Calculated properties

Crystal	Symmetry	Case	Functional	Remark	Substitution energy [eV]
In5Ag	P4/mmm	Mg atom occupying an In lattice site (site 3 of 3), substitution level 1/20	PBEsol	-	-0.4
ScZrRh2	Fm-3m	In substituting for Zr, 1 in 8	PET-OMAD-S (machine-learned potential)	-	0.1
IrMn2Hf3	P4/mmm	Ni atom occupying a Mn lattice site, substitution level 1/8	PBEsol	-	-0.5
Bi2Sr5O2	P4/mmm	Cl atom occupying an O lattice site, substitution level 1/8	SevenNet-l3i5 (machine-learned potential)	-	1.6
Au3Pd4Ti	C2/m	Ni atom occupying an Au lattice site (next to 4 Au and 8 Pd), substitution level 1/12	HSE06	doubtful: it includes the strain energy of another functional's geometry	0.9
Ti2CoCu	P4mm	Sc substituting for Ti (next to 2 Co, 4 Cu and 8 Ti), 1 in 16	PBEsol	-	0.4
4H-zinc sulfide	-	Br atom occupying a S lattice site (site 1 of 2), substitution level 1/16	r2SCAN	-	2.5
Zr2N2Te	P63/mmc	Cl atom occupying a Te lattice site, substitution level 1/6	r2SCAN+rVV10	-	-1.5
rock-salt ScS	Fm-3m	Pd substituting for Sc, 1 in 16	PBEsol	doubtful	2.3
platinum diselenide	-	Ga atom occupying a Pt lattice site in a sheet, substitution level 1/12	PBEsol	-	0.5
NiCo3Si8	P4/mmm	Al atom occupying a Co lattice site (site 1 of 2), substitution level 1/12	r2SCAN+rVV10	-	2.9
FeAlGe	P42/mmc	Cu substituting for Fe, 1 in 8	r2SCAN	-	0.2
B27-titanium monoboride	-	Se atom occupying a B lattice site, substitution level 1/16	HSE06	-	1.4
fergusonite lutetium niobate	C2/c	In atom occupying a Nb lattice site, substitution level 1/4	HSE06	doubtful: it includes the strain energy of another functional's geometry	9.4
Pt2YB	P3212	Ir atom occupying a Pt lattice site, substitution level 1/18	r2SCAN+rVV10	-	0.5
La3B2N4	Immm	O atom occupying a N lattice site, substitution level 1/16	r2SCAN	-	-2.8
Ca2SnO4	Pbam	Ta substituting for Sn, 1 in 4	HSE06	doubtful: it includes the strain energy of another functional's geometry	-2.8
Cd2NaKSb2	P-3m1	Sr atom occupying a K lattice site, substitution level 1/4	r2SCAN+D3(BJ)-ATM+SOC	doubtful: it includes the strain energy of another functional's geometry	-0.6
Ni2HfSi2	I4/mmm	La atom occupying a Hf lattice site, substitution level 1/5	LDA	doubtful: it includes the strain energy of another functional's geometry	0.7
Hf2Zr2S3Se5	P1	Br substituting for Se (site 4 of 5), 1 in 10	mBEEF	doubtful: it includes the strain energy of another functional's geometry	0.0
InCu5	P-62m	Pb atom occupying an In lattice site, substitution level 1/6	r2SCAN+SOC	doubtful: it includes the strain energy of another functional's geometry	1.1
InZr3C	Cmcm	Sn atom occupying an In lattice site, substitution level 1/6	PET-OMat-S (machine-learned potential)	-	-0.7
L12 Pd3Fe	-	Re atom occupying a Pd lattice site, substitution level 1/24	r2SCAN	doubtful: it includes the strain energy of another functional's geometry	1.4
super-Cmcm indium antimonide	-	Cu atom occupying an In lattice site (site 2 of 2), substitution level 1/12	r2SCAN	doubtful: the cells may differ in a second way, such as a distortion that only some of them made, so their differences needn't come from the stated change	1.2
indium monotelluride	Fm-3m	Pb atom occupying an In lattice site, substitution level 1/16	LDA	-	0.1
tetragonal IrV	-	Ta atom occupying a vanadium lattice site, substitution level 1/16	optB88-vdW	doubtful: it includes the strain energy of another functional's geometry	-0.3
L12 TiPt3	Pm-3m	Mg substituting for Ti, 1 in 8	HSE06	doubtful	0.1
In2Bi2Te5	P-3m1	Zn substituting for In, 1 in 8	LDA	doubtful: it includes the strain energy of another functional's geometry	0.3
In3O4	I41/amd	Si substituting for In (4-fold site), 1 in 12	r2SCAN	-	-0.7
chromium	Pm-3n	Na on a lattice site (12-fold site), substitution level 1/32	r2SCAN+SOC	doubtful: it includes the strain energy of another functional's geometry	5.3
Nb5Si2P	Fmmm	Zn atom occupying a Si lattice site, substitution level 1/8	PBEsol	-	1.3
Nb2TiPtS8	P3m1	W atom occupying a Nb lattice site (site 2 of 2), substitution level 1/8	r2SCAN	doubtful: it includes the strain energy of another functional's geometry	1.9